DFT results

| formula | case | method | remark | Sn at 206 eV [eV Å²] | Sn at 619 eV [eV Å²] | Sn at 2064 eV [eV Å²] | Sn at 6193 eV [eV Å²] |
|---|---|---|---|---|---|---|---|
| an isolated pair of neutral Lu and Re atoms | lowest electronic state found, classical scattering by the repulsive part of the potential, Re striking Lu at rest, by laboratory energy | scalar-relativistic r2SCAN | not checked against measurements | 508 | 1050 | 2150 | 3850 |